First-principles data

With PBEsol on HSE06 geometries, we obtain for the Y-Ge pair (YLa–GeLa) in hexagonal lanthanum oxide in #164 (charge 0, spin 1/2, about Cs symmetry, nucleus: La with 7 O at 2.34 to 2.70 Å, 3.45 Å from the atom with the most spin, mean of 2 alike) (remark: this charge is never the stable one; the isotropic part lacks core polarization) a ¹³⁹La isotropic hyperfine coupling constant of 21.8 MHz and an anisotropic HF constant b of ¹³⁹La (defined by A∥ = a + 2b) of 0.85 MHz.